Calculated properties

At the LAK on r2SCAN geometries level, a Zn atom (bonded to 4 O at 1.85 to 2.07 Å) in amorphous InGaZnO4 (melt-quench model no. 4, without defects) (remark: such values missed their lab check; a learned potential made the glass) shows a C_Q (e²qQ/h) of ⁶⁷Zn of -28.1 MHz.